* Ta2W2MoSi10 (space group Fmm2), neutral W vacancy (site 1 of 2), 45-atom cell: DFT (r2SCAN) N(E) within ~0.4 eV of E<sub>F</sub> 0.251 states/eV per atom
* hP16-tungsten triboride, C<sub>B</sub> defect, on 1 of 36 sublattice sites: hybrid DFT (HSE06) N(E) within ~0.4 eV of E<sub>F</sub> 0.089 states/eV per atom
* Y8Co3IrPd2 (space group Pm): hybrid DFT (HSE06) N(E) within ~0.4 eV of E<sub>F</sub> 0.431 states/eV per atom, mixing energy relative to Y<sub>4</sub>Ir<sub>2</sub>Pd and Y<sub>4</sub>Co<sub>2</sub>Pd in the R-3m structure 1.746 meV per atom
* tetragonal Bi1 Pd1 Pt8 Sc2 (space group I4/mmm), intermediate pair: DFT (PBEsol) N(E) within ~0.4 eV of E<sub>F</sub> 0.512 states/eV per atom, pair interaction energy E<sub>int</sub> (negative values indicate attraction) 0.008 eV
* InGa5N5Sb (space group P3m1): DFT-LDA N(E) within ~0.4 eV of E<sub>F</sub> 0.111 states/eV per atom
* rhombohedral Al1 C1 Ti3 (space group R-3m), Bi<sub>Ti</sub> defect, on 1 of 21 sublattice sites: DFT (PBEsol) N(E) within ~0.4 eV of E<sub>F</sub> 0.771 states/eV per atom
* cubic BaMoO<sub>3</sub>: DFT (PBEsol) N(E) within ~0.4 eV of E<sub>F</sub> 0.366 states/eV per atom
* monoclinic Nb1 S1 Te1 (space group P2/m): vdW-DF3-opt2 N(E) within ~0.4 eV of E<sub>F</sub> 0.554 states/eV per atom
* rhombohedral Sb3 Sr1 Zn3 (space group R-3), Ga<sub>Sb</sub> defect, on 1 of 12 sublattice sites: hybrid DFT (HSE06) N(E) within ~0.4 eV of E<sub>F</sub> 0.224 states/eV per atom
* CaMgLa2 (space group P4/mmm), Zr substituting for Ca, 1 in 8: DFT (PBEsol) N(E) within ~0.4 eV of E<sub>F</sub> 1.262 states/eV per atom
* D022 niobium trialuminide (space group I4/mmm): DFT-LDA N(E) within ~0.4 eV of E<sub>F</sub> 0.174 states/eV per atom
* Ni5Si (space group Cmmm), neutral N interstitial, 36-atom cell: hybrid DFT (HSE06) N(E) within ~0.4 eV of E<sub>F</sub> 0.272 states/eV per atom, spin polarization near the Fermi level -1.14 %, highest spin moment of any atom 0.831 Bohr magnetons
* 2H-niobium diselenide (space group P6<sub>3</sub>/mmc), Ru<sub>Nb</sub> defect, on 1 of 8 sublattice sites: rVV10 (remark: doubtful: the average over energy may be far from the value at the Fermi level itself, and can even change the other way) N(E) within ~0.4 eV of E<sub>F</sub> 0.475 states/eV per atom
* rhombohedral Ga5 Zn3 (space group R-3m): AM05 N(E) within ~0.4 eV of E<sub>F</sub> 0.371 states/eV per atom
* orthorhombic Au3 Ba4 Zn1 (space group Pmm2), V<sub>Zn</sub> (q = 0) defect, 32 atoms/cell: DFT (PBEsol) N(E) within ~0.4 eV of E<sub>F</sub> 0.768 states/eV per atom
* monoclinic C2 N1 Te3 Y6 (space group C2/m): DFT (r2SCAN) N(E) within ~0.4 eV of E<sub>F</sub> 0.242 states/eV per atom
* triclinic Bi1 Ge1 Te3 (space group P-1), F<sub>i</sub> (q = 0) defect, 30 atoms/cell: hybrid DFT (HSE06) N(E) within ~0.4 eV of E<sub>F</sub> 0.353 states/eV per atom
* tetragonal Ag8 Al2 Pd1 Zn1 (space group I4mm), dopants far apart: SCAN+rVV10 N(E) within ~0.4 eV of E<sub>F</sub> 0.297 states/eV per atom
* hexagonal Al1 C1 Mo1 Nb1 (space group P6<sub>3</sub>mc): hybrid DFT (HSE06) N(E) within ~0.4 eV of E<sub>F</sub> 0.352 states/eV per atom
* Zr6FeGa2 (space group P-62m), Ge substituting for Ga, 1 in 6: DFT (r2SCAN) N(E) within ~0.4 eV of E<sub>F</sub> 0.986 states/eV per atom
* Sr2PtZn7 (space group P-4m2), neutral Zn vacancy (site 5 of 5), 30-atom cell: TASK N(E) within ~0.4 eV of E<sub>F</sub> 0.375 states/eV per atom
* Fe2CoGe (space group F-43m), Cu substituting for Fe (next to 4 Fe and 4 Ge), 25% Cu: DFT (PBEsol) N(E) within ~0.4 eV of E<sub>F</sub> 0.688 states/eV per atom, spin polarization near the Fermi level -34.57 %, cell spin magnetic moment 9.227 Bohr magnetons, highest spin moment of any atom 2.614 Bohr magnetons
* cubic Ba2 Ca1 O6 Ru1 (space group Fm-3m): r²SCAN+D3(BJ) (remark: not the ground state) N(E) within ~0.4 eV of E<sub>F</sub> 0.336 states/eV per atom, spin polarization near the Fermi level 97.42 %, highest spin moment of any atom 1.198 Bohr magnetons
* Pt3SeS3Te2 (space group P3m1), neutral Te vacancy (site 2 of 2), 36-atom cell: DFT (r2SCAN) N(E) within ~0.4 eV of E<sub>F</sub> 0.283 states/eV per atom